First-principles data

Within the study of adsorption in HSE06+D4 (starting from r2SCAN's structures), the (20-1) surface of Nb2O5 (C2/m) is found to have an OH adsorption energy (HSE06+D4) of 1.80 eV.
Pd<sub>2</sub>Cu<sub>5</sub> (C2/c) was studied in r2SCAN+rVV10, where its formation energy per atom equals -0.08 eV atom⁻¹.
SmCuZnAs2 (P3m1) was studied in r2SCAN meta-GGA (remark: 4f moments left out), where its net magnetic moment μ equals 0.00 μB per atom.
Within r2SCAN meta-GGA, WCr (Cmmm) is found to have a formation energy per atom of 0.17 eV atom⁻¹.